Calculations on Mo2 N4 Na8 O3 S1 (P1) (at 2.5 GPa) with r²SCAN yield a lattice constant a of 6.020 Å, a lattice constant b of 6.014 Å, a lattice constant c of 8.602 Å, a density of 3.096 g/cm³, a mean distance to the nearest neighbour of 2.063 Å and a shortest distance from O to its first shell of neighbours of 1.861 Å.